Relaxed structures from a DFT study of interstitial B at the 1/2⟨110⟩ 60° dislocation in Au (Fm-3m)

They can include metastable forms and reference structures, such as a clean host or a free molecule. Learned potentials proposed many of the starting structures, and made any amorphous part.

The defect in the dipole's cell (Au630B), relaxed in PBEsol with the first 420 atoms held:
631
Lattice="43.9403 0 -0.7218 1.2405 28.2963 0.7132 0 0 8.6613" pbc="T T T"
Au 30.898 0.944 -0.379
Au 25.762 1.048 -0.359
Au 20.598 1.246 -0.286
Au 27.482 3.318 -0.309
Au 32.586 3.256 -0.284
Au 22.343 3.484 -0.265
Au 29.203 5.614 -0.243
Au 34.266 5.583 -0.192
Au 24.117 5.735 -0.234
Au 30.933 7.942 -0.177
Au 25.957 8.037 -0.189
Au 40.888 8.031 -0.162
Au 37.557 10.347 -0.157
Au 39.33 5.637 -0.109
Au 35.922 7.942 -0.146
Au 32.637 10.303 -0.128
Au 27.719 10.375 -0.126
Au 29.42 12.727 -0.066
Au 24.541 12.894 -0.036
Au 31.095 15.093 -0.016
Au 26.217 15.231 0.034
Au 21.354 15.452 0.074
Au 27.898 17.572 0.098
Au 23.052 17.79 0.144
Au 24.841 20.127 0.2
Au 19.93 20.302 0.224
Au 26.924 22.434 0.218
Au 28.719 24.678 0.228
Au 3.418 10.666 0.269
Au 21.758 22.606 0.272
Au 23.527 24.86 0.304
Au 30.442 26.945 0.264
Au 25.272 27.098 0.326
Au 1.867 8.208 0.388
Au 20.11 27.293 0.397
Au 0.494 5.775 0.713
Au 4.097 3.591 0.917
Au 28.332 0.979 1.065
Au 23.183 1.144 1.118
Au 7.662 1.351 1.085
Au 30.035 3.273 1.136
Au 18.012 1.334 1.193
Au 12.848 1.4 1.218
Au 24.919 3.391 1.15
Au 19.751 3.582 1.217
Au 31.735 5.588 1.218
Au 26.666 5.664 1.198
Au 21.545 5.822 1.233
Au 5.761 5.899 1.224
Au 43.357 8.107 1.224
Au 9.334 3.659 1.262
Au 14.542 3.7 1.284
Au 36.798 5.597 1.295
Au 16.305 5.97 1.303
Au 33.429 7.931 1.283
Au 28.44 7.978 1.257
Au 38.409 7.977 1.301
Au 23.492 8.119 1.263
Au 18.646 8.322 1.307
Au 30.175 10.324 1.317
Au 35.1 10.313 1.308
Au 25.274 10.454 1.323
Au 41.872 5.698 1.374
Au 11.007 5.981 1.366
Au 9.122 8.33 1.445
Au 13.89 8.419 1.369
Au 20.42 10.669 1.357
Au 15.572 10.831 1.417
Au 31.869 12.694 1.362
Au 26.977 12.796 1.392
Au 22.11 13.006 1.426
Au 10.721 10.801 1.496
Au 12.356 13.234 1.533
Au 17.24 13.196 1.471
Au 28.654 15.142 1.455
Au 23.786 15.341 1.499
Au 18.917 15.545 1.533
Au 5.866 10.718 1.619
Au 7.485 13.149 1.627
Au 9.132 15.587 1.625
Au 14.023 15.634 1.564
Au 25.477 17.678 1.568
Au 20.619 17.889 1.6
Au 10.79 18.008 1.618
Au 15.715 18.008 1.606
Au 27.253 20.022 1.619
Au 12.456 20.394 1.639
Au 29.556 22.365 1.624
Au 9.081 22.722 1.625
Au 7.237 27.334 1.633
Au 4.296 8.295 1.67
Au 22.399 20.224 1.661
Au 17.445 20.357 1.665
Au 24.326 22.521 1.693
Au 14.144 22.739 1.703
Au 19.211 22.674 1.725
Au 26.117 24.762 1.71
Au 10.732 25.063 1.705
Au 27.858 27.006 1.732
Au 20.953 24.951 1.775
Au 15.841 25.058 1.786
Au 22.688 27.201 1.808
Au 12.407 27.382 1.825
Au 17.54 27.356 1.858
Au 1.488 3.501 2.22
Au 3.093 5.848 2.314
Au 5.052 1.319 2.366
Au 30.898 0.944 2.508
Au 25.762 1.048 2.528
Au 20.598 1.246 2.601
Au 10.262 1.38 2.627
Au 27.482 3.318 2.578
Au 32.586 3.256 2.603
Au 22.343 3.484 2.622
Au 6.723 3.623 2.591
Au 29.203 5.614 2.644
Au 15.429 1.388 2.66
Au 11.938 3.695 2.737
Au 17.148 3.66 2.698
Au 34.266 5.583 2.695
Au 24.117 5.735 2.653
Au 18.942 5.908 2.709
Au 30.933 7.942 2.711
Au 35.922 7.942 2.741
Au 25.957 8.037 2.698
Au 40.888 8.031 2.725
Au 21.054 8.219 2.725
Au 37.557 10.347 2.73
Au 39.33 5.637 2.779
Au 8.383 5.939 2.796
Au 13.651 5.997 2.784
Au 11.514 8.386 2.846
Au 16.263 8.397 2.781
Au 32.637 10.303 2.759
Au 27.719 10.375 2.761
Au 22.843 10.556 2.78
Au 17.998 10.77 2.828
Au 29.42 12.727 2.821
Au 13.146 10.839 2.897
Au 24.541 12.894 2.851
Au 19.678 13.114 2.891
Au 14.798 13.238 2.943
Au 31.095 15.093 2.871
Au 26.217 15.231 2.922
Au 6.713 8.3 2.967
Au 8.297 10.752 2.992
Au 9.92 13.196 3.019
Au 21.354 15.452 2.961
Au 11.576 15.624 3.033
Au 16.472 15.608 2.99
Au 27.898 17.572 2.985
Au 23.052 17.79 3.031
Au 18.173 17.963 3.049
Au 8.333 17.971 3.086
Au 13.252 18.023 3.052
Au 24.841 20.127 3.087
Au 19.93 20.302 3.111
Au 9.963 20.378 3.069
Au 14.952 20.387 3.098
Au 26.924 22.434 3.105
Au 11.613 22.74 3.112
Au 28.719 24.678 3.115
Au 8.168 25.039 3.072
Au 3.418 10.666 3.156
Au 21.758 22.606 3.159
Au 16.676 22.719 3.165
Au 23.527 24.86 3.191
Au 18.393 25.019 3.232
Au 13.289 25.069 3.204
Au 30.442 26.945 3.151
Au 25.272 27.098 3.213
Au 9.827 27.364 3.191
Au 1.867 8.208 3.275
Au 20.11 27.293 3.284
Au 14.975 27.384 3.3
Au 0.494 5.775 3.6
Au 4.097 3.591 3.804
Au 28.332 0.979 3.952
Au 23.183 1.144 4.005
Au 7.662 1.351 3.972
Au 30.035 3.273 4.023
Au 24.919 3.391 4.037
Au 18.012 1.334 4.08
Au 12.848 1.4 4.105
Au 19.751 3.582 4.104
Au 9.334 3.659 4.149
Au 31.735 5.588 4.105
Au 26.666 5.664 4.085
Au 21.545 5.822 4.12
Au 5.761 5.899 4.111
Au 28.44 7.978 4.144
Au 43.357 8.107 4.111
Au 14.542 3.7 4.171
Au 36.798 5.597 4.182
Au 16.305 5.97 4.191
Au 33.429 7.931 4.17
Au 38.409 7.977 4.188
Au 23.492 8.119 4.15
Au 18.646 8.322 4.194
Au 30.175 10.324 4.204
Au 35.1 10.313 4.195
Au 25.274 10.454 4.21
Au 20.42 10.669 4.245
Au 31.869 12.694 4.249
Au 41.872 5.698 4.261
Au 11.007 5.981 4.253
Au 9.122 8.33 4.332
Au 13.89 8.419 4.257
Au 15.572 10.831 4.304
Au 26.977 12.796 4.279
Au 22.11 13.006 4.313
Au 28.654 15.142 4.342
Au 10.721 10.801 4.383
Au 12.356 13.234 4.42
Au 17.24 13.196 4.358
Au 23.786 15.341 4.386
Au 18.917 15.545 4.42
Au 5.866 10.718 4.506
Au 7.485 13.149 4.514
Au 9.132 15.587 4.512
Au 14.023 15.634 4.451
Au 25.477 17.678 4.455
Au 20.619 17.889 4.487
Au 10.79 18.008 4.505
Au 15.715 18.008 4.493
Au 27.253 20.022 4.506
Au 22.399 20.224 4.548
Au 12.456 20.394 4.526
Au 29.556 22.365 4.511
Au 9.081 22.722 4.512
Au 7.237 27.334 4.52
Au 4.296 8.295 4.557
Au 17.445 20.357 4.552
Au 24.326 22.521 4.58
Au 14.144 22.739 4.59
Au 19.211 22.674 4.612
Au 26.117 24.762 4.597
Au 10.732 25.063 4.592
Au 27.858 27.006 4.62
Au 20.953 24.951 4.662
Au 15.841 25.058 4.673
Au 22.688 27.201 4.695
Au 12.407 27.382 4.712
Au 17.54 27.356 4.746
Au 1.488 3.501 5.107
Au 3.093 5.848 5.201
Au 5.052 1.319 5.253
Au 30.898 0.944 5.395
Au 25.762 1.048 5.415
Au 20.598 1.246 5.488
Au 10.262 1.38 5.514
Au 15.429 1.388 5.547
Au 27.482 3.318 5.465
Au 32.586 3.256 5.49
Au 22.343 3.484 5.51
Au 6.723 3.623 5.478
Au 29.203 5.614 5.531
Au 24.117 5.735 5.54
Au 11.938 3.695 5.624
Au 17.148 3.66 5.586
Au 34.266 5.583 5.582
Au 18.942 5.908 5.596
Au 30.933 7.942 5.598
Au 35.922 7.942 5.628
Au 25.957 8.037 5.586
Au 40.888 8.031 5.612
Au 21.054 8.219 5.612
Au 32.637 10.303 5.647
Au 37.557 10.347 5.617
Au 27.719 10.375 5.648
Au 39.33 5.637 5.666
Au 8.383 5.94 5.683
Au 13.651 5.997 5.671
Au 11.514 8.386 5.733
Au 16.263 8.397 5.668
Au 22.843 10.556 5.667
Au 17.998 10.77 5.715
Au 29.42 12.727 5.709
Au 24.541 12.894 5.738
Au 13.145 10.839 5.784
Au 19.678 13.114 5.778
Au 14.798 13.238 5.83
Au 31.095 15.093 5.758
Au 26.217 15.231 5.809
Au 21.354 15.452 5.848
Au 6.713 8.3 5.855
Au 8.297 10.752 5.879
Au 9.92 13.196 5.906
Au 11.576 15.624 5.92
Au 16.472 15.608 5.877
Au 27.898 17.572 5.872
Au 23.052 17.79 5.918
Au 13.252 18.023 5.939
Au 18.173 17.963 5.936
Au 3.418 10.666 6.043
Au 8.333 17.971 5.973
Au 24.841 20.127 5.974
Au 19.93 20.302 5.998
Au 9.963 20.378 5.956
Au 14.952 20.387 5.985
Au 26.924 22.434 5.992
Au 21.758 22.606 6.046
Au 11.613 22.74 5.999
Au 28.719 24.678 6.002
Au 8.168 25.039 5.959
Au 30.442 26.945 6.038
Au 16.676 22.719 6.052
Au 23.527 24.86 6.078
Au 18.393 25.019 6.119
Au 13.289 25.069 6.091
Au 25.272 27.098 6.1
Au 9.827 27.364 6.078
Au 1.867 8.208 6.162
Au 20.11 27.293 6.171
Au 14.975 27.384 6.187
Au 0.494 5.775 6.487
Au 4.097 3.591 6.692
Au 28.332 0.979 6.839
Au 23.183 1.144 6.893
Au 7.662 1.351 6.859
Au 30.035 3.273 6.91
Au 24.919 3.391 6.925
Au 18.012 1.334 6.968
Au 12.848 1.4 6.992
Au 19.751 3.582 6.991
Au 9.334 3.659 7.037
Au 31.735 5.588 6.992
Au 26.666 5.664 6.973
Au 21.545 5.822 7.007
Au 5.761 5.899 6.998
Au 28.44 7.978 7.031
Au 23.492 8.119 7.038
Au 43.357 8.107 6.999
Au 14.542 3.7 7.058
Au 36.798 5.597 7.069
Au 41.872 5.698 7.149
Au 11.007 5.981 7.14
Au 16.305 5.97 7.078
Au 33.429 7.931 7.057
Au 38.409 7.977 7.075
Au 18.646 8.322 7.081
Au 13.89 8.419 7.144
Au 30.175 10.324 7.091
Au 35.1 10.313 7.083
Au 25.274 10.454 7.098
Au 20.42 10.669 7.131
Au 31.869 12.694 7.136
Au 9.122 8.33 7.219
Au 15.572 10.831 7.191
Au 26.977 12.796 7.167
Au 22.11 13.006 7.2
Au 17.24 13.196 7.245
Au 28.654 15.142 7.23
Au 10.721 10.801 7.27
Au 12.356 13.234 7.307
Au 23.786 15.341 7.274
Au 18.917 15.545 7.307
Au 14.023 15.634 7.338
Au 25.477 17.678 7.343
Au 4.296 8.295 7.444
Au 5.866 10.718 7.393
Au 7.485 13.149 7.402
Au 9.132 15.587 7.399
Au 20.619 17.889 7.374
Au 10.79 18.008 7.392
Au 15.715 18.008 7.38
Au 27.253 20.022 7.394
Au 22.399 20.224 7.435
Au 12.456 20.394 7.413
Au 17.445 20.357 7.439
Au 29.556 22.365 7.399
Au 9.081 22.722 7.399
Au 7.237 27.334 7.407
Au 24.326 22.521 7.468
Au 14.144 22.739 7.477
Au 19.211 22.674 7.499
Au 26.117 24.762 7.485
Au 20.953 24.951 7.549
Au 10.732 25.063 7.479
Au 27.858 27.006 7.507
Au 15.841 25.058 7.56
Au 22.688 27.201 7.582
Au 12.407 27.382 7.599
Au 17.54 27.356 7.633
Au 1.488 3.502 7.994
Au 5.052 1.319 8.14
Au 3.093 5.848 8.088
Au 10.262 1.38 8.401
Au 15.429 1.388 8.434
Au 6.723 3.623 8.365
Au 11.938 3.695 8.511
Au 17.148 3.66 8.472
Au 18.942 5.908 8.483
Au 21.054 8.219 8.499
Au 8.383 5.939 8.569
Au 13.651 5.997 8.558
Au 11.514 8.386 8.62
Au 16.263 8.397 8.555
Au 22.843 10.556 8.554
Au 17.998 10.77 8.602
Au 6.713 8.3 8.741
Au 13.146 10.839 8.671
Au 19.678 13.114 8.665
Au 14.798 13.238 8.717
Au 8.297 10.752 8.766
Au 9.92 13.196 8.793
Au 11.576 15.624 8.807
Au 16.472 15.608 8.764
Au 13.252 18.023 8.826
Au 18.173 17.963 8.823
Au 9.963 20.378 8.843
Au 8.168 25.039 8.846
Au 8.333 17.971 8.86
Au 14.952 20.387 8.872
Au 11.613 22.74 8.886
Au 16.676 22.719 8.939
Au 18.393 25.019 9.006
Au 13.289 25.069 8.977
Au 9.827 27.364 8.965
Au 14.975 27.384 9.074
Au 36.041 0.976 -0.309
Au 42.461 10.462 -0.262
Au 44.094 12.907 -0.32
Au 39.199 12.773 -0.184
Au 40.846 15.194 -0.199
Au 42.481 17.607 -0.216
Au 37.716 3.277 -0.148
Au 34.316 12.696 -0.104
Au 35.974 15.122 -0.086
Au 37.6 17.574 -0.058
Au 41.22 1.043 -0.048
Au 42.842 3.411 -0.021
Au 32.749 17.48 0.032
Au 39.181 20.026 -0.01
B 41.045 21.392 -0.001
Au 29.639 19.939 0.146
Au 34.388 19.921 0.083
Au 32.185 22.328 0.148
Au 37.392 22.387 0.091
Au 33.914 24.632 0.183
Au 39.101 24.727 0.212
Au 35.598 26.954 0.261
Au 1.801 15.377 0.374
Au 40.825 26.976 0.579
Au 42.843 22.433 0.687
Au 44.401 24.803 0.736
Au 2.454 1.242 0.806
Au 33.462 0.952 1.076
Au 35.143 3.274 1.198
Au 40.009 10.393 1.247
Au 41.645 12.822 1.2
Au 43.296 15.256 1.173
Au 38.644 0.975 1.298
Au 36.759 12.73 1.306
Au 38.404 15.162 1.308
Au 40.023 17.558 1.326
Au 40.275 3.33 1.367
Au 33.536 15.084 1.396
Au 35.174 17.507 1.435
Au 41.645 19.886 1.397
Au 43.8 1.138 1.455
Au 30.322 17.502 1.511
Au 36.773 19.978 1.488
Au 2.066 27.175 1.479
Au 32.013 19.901 1.559
Au 7.485 20.339 1.632
Au 34.805 22.335 1.564
Au 39.987 22.463 1.589
Au 4.023 22.619 1.563
Au 31.319 24.634 1.644
Au 36.504 24.672 1.619
Au 5.608 24.989 1.565
Au 4.246 15.471 1.742
Au 5.882 17.913 1.693
Au 2.56 20.201 1.74
Au 33.019 26.93 1.699
Au 0.971 10.558 1.814
Au 2.599 13.02 1.766
Au 38.189 26.993 1.763
Au 0.985 17.725 1.863
Au 41.78 24.687 2.055
Au 43.408 27.06 2.137
Au 36.037 0.987 2.57
Au 42.462 10.458 2.626
Au 44.093 12.907 2.569
Au 44.079 20.082 2.606
Au 37.717 3.278 2.741
Au 39.199 12.773 2.705
Au 40.847 15.189 2.697
Au 42.49 17.585 2.703
Au 41.219 1.038 2.838
Au 34.316 12.695 2.783
Au 35.974 15.118 2.802
Au 37.599 17.565 2.831
Au 42.842 3.409 2.866
Au 32.749 17.479 2.92
Au 39.175 20.027 2.886
Au 29.638 19.939 3.033
Au 34.386 19.919 2.969
Au 32.184 22.327 3.034
Au 37.406 22.384 2.985
Au 1.468 22.54 2.964
Au 6.555 22.682 3.035
Au 3.043 24.911 2.957
Au 4.653 27.272 2.988
Au 5.045 13.098 3.135
Au 6.69 15.535 3.12
Au 5.018 20.28 3.107
Au 33.91 24.633 3.068
Au 39.091 24.727 3.108
Au 35.594 26.959 3.144
Au 3.436 17.837 3.208
Au 1.801 15.373 3.261
Au 40.815 26.976 3.462
Au 42.838 22.453 3.592
Au 44.392 24.811 3.623
Au 2.452 1.24 3.693
Au 33.463 0.951 3.964
Au 35.145 3.269 4.089
Au 40.009 10.395 4.135
Au 41.645 12.822 4.089
Au 43.299 15.254 4.072
Au 38.646 0.974 4.187
Au 36.759 12.731 4.194
Au 38.408 15.17 4.197
Au 40.03 17.6 4.212
Au 41.607 20.017 4.209
Au 43.798 1.138 4.342
Au 40.276 3.329 4.254
Au 33.537 15.084 4.284
Au 35.176 17.509 4.323
Au 30.321 17.502 4.398
Au 32.012 19.9 4.446
Au 36.769 19.981 4.376
Au 34.803 22.335 4.447
Au 40.052 22.436 4.401
Au 4.024 22.621 4.448
Au 2.06 27.173 4.366
Au 7.485 20.339 4.519
Au 31.318 24.633 4.531
Au 36.483 24.679 4.502
Au 5.609 24.989 4.452
Au 4.247 15.471 4.629
Au 5.884 17.912 4.58
Au 2.573 20.199 4.627
Au 33.018 26.931 4.586
Au 38.171 27.017 4.639
Au 0.971 10.558 4.7
Au 2.599 13.021 4.654
Au 0.998 17.724 4.75
Au 41.753 24.696 4.933
Au 43.403 27.06 5.026
Au 36.04 0.978 5.467
Au 42.462 10.459 5.513
Au 44.095 12.903 5.459
Au 44.061 20.098 5.46
Au 37.716 3.277 5.627
Au 39.199 12.778 5.592
Au 40.847 15.209 5.579
Au 42.479 17.639 5.571
Au 41.219 1.039 5.726
Au 34.317 12.695 5.67
Au 35.975 15.12 5.688
Au 37.601 17.571 5.718
Au 39.181 20.036 5.748
Au 42.842 3.409 5.752
Au 32.748 17.48 5.806
Au 3.044 24.911 5.842
Au 29.638 19.939 5.921
Au 34.387 19.92 5.858
Au 32.185 22.327 5.921
Au 37.399 22.387 5.856
Au 1.485 22.537 5.852
Au 6.556 22.682 5.922
Au 4.654 27.272 5.874
Au 5.046 13.099 6.022
Au 6.691 15.535 6.007
Au 5.022 20.281 5.998
Au 33.907 24.633 5.957
Au 39.059 24.756 5.958
Au 35.592 26.958 6.037
Au 3.44 17.838 6.098
Au 1.804 15.375 6.151
Au 42.844 22.486 6.438
Au 40.815 26.975 6.352
Au 44.411 24.82 6.507
Au 2.455 1.243 6.58
Au 33.463 0.951 6.852
Au 43.297 15.265 6.946
Au 35.144 3.269 6.975
Au 40.009 10.395 7.021
Au 41.645 12.827 6.972
Au 41.64 20.013 7.044
Au 38.645 0.973 7.073
Au 40.275 3.328 7.141
Au 36.759 12.731 7.081
Au 38.406 15.17 7.083
Au 40.029 17.597 7.096
Au 43.802 1.142 7.23
Au 33.536 15.084 7.17
Au 35.174 17.508 7.208
Au 39.997 22.519 7.204
Au 30.322 17.502 7.285
Au 32.013 19.901 7.333
Au 36.777 19.981 7.261
Au 34.802 22.335 7.334
Au 4.026 22.619 7.337
Au 5.609 24.989 7.339
Au 2.069 27.179 7.253
Au 7.486 20.339 7.408
Au 31.319 24.633 7.419
Au 36.496 24.673 7.392
Au 2.6 13.02 7.541
Au 4.248 15.472 7.517
Au 5.884 17.912 7.469
Au 2.56 20.198 7.508
Au 33.018 26.93 7.474
Au 38.185 26.997 7.541
Au 0.972 10.555 7.589
Au 0.99 17.731 7.629
Au 41.793 24.716 7.824
Au 43.421 27.068 7.916
Au 44.073 20.066 8.354
Au 1.481 22.532 8.737
Au 3.046 24.911 8.732
Au 6.555 22.681 8.809
Au 4.655 27.272 8.762
Au 5.046 13.098 8.909
Au 6.691 15.535 8.895
Au 5.016 20.279 8.883
Au 3.432 17.839 8.985
